DFT results

r2SCAN on HSE06 geometries gives Ge on Zr's site next to Sr on Zr's site in monoclinic ZrO2 in P21/c (charge -1, spin 1/2, about C1 symmetry, nucleus: Sr with 7 O at 2.29 to 2.57 Å, part of the defect, 4.45 Å from the atom with the most spin) (remark: this charge is never the stable one; the sign means little, as η is near 1) an electric quadrupole coupling constant of strontium-87 of -86.4 MHz. r2SCAN on HSE06 geometries gives Sn incorporated on the Hf sublattice adjacent to Sr incorporated on the Hf sublattice in m-HfO₂ (charge -1, spin 1/2, about C1 symmetry, nucleus: Sr with 7 O at 2.27 to 2.52 Å, part of the defect, 4.45 Å from the atom with the most spin) (remark: this charge is never the stable one; the sign means little, as η is near 1) an electric quadrupole coupling constant of strontium-87 of 81.2 MHz. PBEsol on HSE06 geometries predicts that Sr on Hf's site next to Y on Hf's site in HfZrO4 in Pc (polar orthorhombic phase, Hf and Zr in alternate (001) planes, charge 0, spin 1/2, about C1 symmetry, nucleus: Sr with 8 O at 2.34 to 2.86 Å, part of the defect, 2.45 Å from the atom with the most spin) (remark: a lower, rearranged state exists) has an electric quadrupole coupling constant of strontium-87 of -81.5 MHz and a spin-up minus spin-down electron count in the atom's Voronoi cell of 0.000 electrons. hybrid DFT (HSE06) gives Na incorporated on the Sr sublattice adjacent to Sc incorporated on the Ti sublattice in tetragonal TiSrO₃ in I4/mcm (charge -1, spin 1/2, about C1 symmetry, nucleus: Sr with 12 O at 2.63 to 2.88 Å, 2.87 Å from the atom with the most spin) (remark: this charge is never the stable one; some of the distortion may be the host's own) an electric quadrupole coupling constant of strontium-87 of 6.26 MHz, a quadrupolar asymmetry parameter η_Q of 0.39, a spin-up minus spin-down electron count in the atom's Voronoi cell of -0.002 electrons, a l = 0 projected spin population in the atom's PAW sphere of -0.002 electrons and an atomic d spin population ρ_d (PAW sphere) of -0.002 electrons.